DFT results

KDy(SO4)2 in P-3m1 | r²SCAN | mass density: 3.38 g/cc | decomposition energy ΔEd (compound minus competing phases): 31 meV/atom